According to HSE06, trigonal Ta3Mo18Tc4S47 (space group P3) has a computed E_gap of 0.94 eV.